## Ba3Ge4As6 (space group P21/m)
r²SCAN+rVV10 results
closest Ge–As contact distance: 2.42 Å
closest Ba–As contact distance: 3.20 Å